DFT results

r²SCAN predicts that tetragonal CaTiO₃ (-2% uniaxial strain along [110]) has an energy relative to the unstrained cell of 4.525 meV/atom and a uniaxial stress, positive in tension of -6.305 GPa.
MACE-MPA-0 (machine-learned potential) predicts that Si3CGe2 in P3m1 (+3% biaxial strain in the (0001) plane) has an energy relative to the unstrained cell of 12.49 meV/atom and a mean in-plane stress, positive in tension of 3.718 GPa.
MACE-MPA-0 (machine-learned potential) gives Ti₄In₂CN in P-3m1, #164 (+1.5% uniaxial strain along [11-20]) an energy relative to the unstrained cell of 2.191 meV/atom and a uniaxial stress, positive in tension of 3.110 GPa.
PET-OMat-S (machine-learned potential) predicts that LiCaGa in P-6m2 (-2.4% biaxial strain in the (0001) plane) has an energy relative to the unstrained cell of 4.820 meV/atom and a mean in-plane stress, positive in tension of -1.279 GPa.
SevenNet-l3i5 (machine-learned potential) gives CdZnO₂ in P3m1, #156 (-3% uniaxial strain along [0001]) an energy relative to the unstrained cell of 4.107 meV/atom and a uniaxial stress, positive in tension of -2.799 GPa.
PBE+D3(BJ) predicts that Mo₂SSe₂Te in P3m1, #156 (+1% biaxial strain in the (0001) plane) has an energy relative to the unstrained cell of 2.490 meV/atom and a mean in-plane stress, positive in tension of 2.085 GPa.
SevenNet-0 (machine-learned potential) predicts that MnSiN₂ in Pna2₁, #33 (+1.2% biaxial strain in the (001) plane) has an energy relative to the unstrained cell of 3.163 meV/atom and a mean in-plane stress, positive in tension of 3.745 GPa.
PET-MAD-S 1.6 (machine-learned potential) predicts that AlSb (-1.6% uniaxial strain along [110]) has an energy relative to the unstrained cell of 1.675 meV/atom and a uniaxial stress, positive in tension of -1.146 GPa.
GGA-PBE predicts that Sr₂ZnN₂ in I4/mmm, #139 (+2% biaxial strain in the (001) plane, other dimensions held) has an energy relative to the unstrained cell of 6.933 meV/atom and a mean in-plane stress, positive in tension of 2.680 GPa.
PET-OMAD-S (machine-learned potential) gives Ga5As3Sb2 in Cm (-1.5% biaxial strain in the (001) plane) an energy relative to the unstrained cell of 3.562 meV/atom and a mean in-plane stress, positive in tension of -1.580 GPa.
PET-MAD-S 1.6+D3(BJ) (machine-learned potential) predicts that BaLiAgGeSe₄ in I-4, #82 (+1% uniaxial strain along [001]) has an energy relative to the unstrained cell of 0.268 meV/atom and a uniaxial stress, positive in tension of 0.317 GPa.
r²SCAN gives argutite (GeO₂) (+2.4% biaxial strain in the (001) plane) an energy relative to the unstrained cell of 12.23 meV/atom and a mean in-plane stress, positive in tension of 8.236 GPa.
SevenNet-l3i5+D3(BJ) (machine-learned potential) predicts that Cs₂PtI₆ in Fm-3m, #225 (+2.4% biaxial strain in the (001) plane) has an energy relative to the unstrained cell of 1.727 meV/atom and a mean in-plane stress, positive in tension of 0.270 GPa.
GGA-PBE predicts that wurtzite SiC (+3% biaxial strain in the (0001) plane) has an energy relative to the unstrained cell of 31.69 meV/atom and a mean in-plane stress, positive in tension of 15.43 GPa.
EAM (force field) predicts that Mg₂Cu in Fddd, #70 (+2% uniaxial strain along [010], other dimensions held) (remark: doubtful: it relaxed to a cell whose proportions differ from the given one's by over 8%) has an energy relative to the unstrained cell of 1.729 meV/atom and a uniaxial stress, positive in tension of 1.374 GPa.
GGA-PBE predicts that CaCd₂ZnO₄ in Pm, #6 (+2.4% shear strain between [010] and [001]) has an energy relative to the unstrained cell of 0.587 meV/atom and a shear stress of 0.485 GPa.